compound & space group & theory & E_f [eV atom⁻¹] & measured \\
\hline
germanium oxide & I41/amd & SevenNet-l3i5 (machine-learned potential) & -1.54 & GeO2 (phase not stated): formation enthalpy -538 kJ/mol (298 K) \\